First-principles data

## sodium barium oxide Na₂BaO₂ in P3̄m1
PBEsol results
effective mass of electrons: 0.35 m_0